Simulation summary

When a Ge-on-Zr substitution (GeZr) in zirconia (ZrO2) (Pca2_1) is calculated with r²SCAN, the shortest Ge–O bond length, q = -2 is 2.00 Å and the Ge displacement from the ideal lattice site, charge state -2 is 0.23 Å.
We ran r²SCAN on a Ge-on-Zr substitution (GeZr) in HZO (HfZrO4) (Cmmm) and found that its shortest Ge–O bond length, q = +1 is 1.89 Å, its Ge displacement from the ideal lattice site, charge state +1 is 0.12 Å, its shortest Ge–O bond length, q = 0 is 1.95 Å and its Ge displacement from the ideal lattice site, charge state 0 is 0.00 Å.
We ran DD-RSH-CAM on a Ge-on-Sn substitution (GeSn) in inverse spinel zinc orthostannate (P4_122) (remark: this charge state isn't settled) and found that its shortest Ge–O bond length, q = +2 is 1.82 Å, its Ge displacement from the ideal lattice site, charge state +2 is 0.29 Å, its shortest Ge–O bond length, q = 0 is 1.87 Å and its Ge displacement from the ideal lattice site, charge state 0 is 0.01 Å.
We ran DD-RSH-CAM on a Ge-on-Ti substitution (GeTi) in tetragonal perovskite barium titanate (remark: the perfect host is probably unstable at 0 K; this charge state isn't settled) and found that its shortest Ge–O bond length, q = +2 is 1.75 Å, its Ge displacement from the ideal lattice site, charge state +2 is 0.46 Å, its shortest Ge–O bond length, q = +1 is 1.80 Å, its Ge displacement from the ideal lattice site, charge state +1 is 0.25 Å, its shortest Ge–O bond length, q = 0 is 1.81 Å and its Ge displacement from the ideal lattice site, charge state 0 is 0.11 Å.